{"compound": "NbRuCo2", "space_group": "P4/mmm", "system": "using the VRuCo2 cell parameters", "method": "BEEF-vdW", "remark": "without LO-TO splitting", "ω_max(Γ) [cm-1]": 290}
{"compound": "BeHgCd2S4", "space_group": "R3m", "method": "GGA-PBEsol", "frequency of the lowest Γ-point optical mode (negative values denote imaginary frequencies) [cm-1]": 23.73}